compound & space group & system & method & result \\
\hline
NaFe3N & P4mm & - & r2SCAN meta-GGA & largest site-resolved magnetic moment 2.68 μB; Js 0.00 T; magnitude of the spin polarization at the Fermi level 0.0 %; magnetic energy difference ΔE = E_other − EFM (lowest-energy other order) -15 meV per magnetic atom \\
GeTa2MoO10 & Cm, #8 & - & r2SCAN meta-GGA & total magnetic moment per atom 0.00 μ_B/atom \\
Sr2CuNiO4 & P4_2/mcm, #132 & - & r2SCAN meta-GGA & density 5.67 g/cc; ΔE vs. competing phases 88 meV/atom; cohesive energy Ec 4.88 eV/atom; Fermi-level density of states 0.15 per eV per atom \\
Fe3NiSi4 & R3 & no spin & r2SCAN meta-GGA & density 6.55 g/cc; cohesive energy Ec 4.96 eV/atom; Fermi-level density of states 1.048 per eV per atom \\
Li2MgTiO4 & P2_1/c, #14 & - & r2SCAN meta-GGA & total magnetic moment per atom 0.00 μ_B/atom \\
B2 NiAl & Pm-3m & - & DFT (PBEsol) & total magnetic moment per atom 0.00 μ_B/atom \\
ordered InI0.25Br0.75 & Pmm2, #25 & - & HSEsol & total magnetic moment per atom 0.00 μ_B/atom \\
MnClF & Pmn2_1, #31 & - & r2SCAN meta-GGA & total magnetic moment per atom 0.00 μ_B/atom \\
NaVW2O8 & P2, #3 & - & r2SCAN meta-GGA & largest site-resolved magnetic moment 1.46 μB; Js 0.00 T; magnetic energy difference ΔE = E_other − EFM (lowest-energy other order) -5 meV per magnetic atom \\
scheelite-type BiAsO4 & - & - & r2SCAN+rVV10 & theoretical band gap 3.55 eV \\
Cs2FeAuF6 & I4/mmm & - & r2SCAN+U & volume per atom 18.8 Å3/atom \\
ordered Ba0.8Ca0.2S & R-3m, #166 & gap: HSE06, wavelength: 589, thickness: 500 & an independent-particle absorption spectrum (r2SCAN+rVV10, shifted to HSE06's gap) & theoretical blueshift of the optical absorption onset from the electronic band gap 0.29 eV; n(589 nm) 2.21; Δn at 589 nm 0.009 \\